Calculated properties

Compound; Space group; System; Functional; Calculated band gap [eV]
tetragonal F3 K1 Li2(100) surface; I4/mmm, #139; film thickness 9.4 Å; N12-SX; 7.54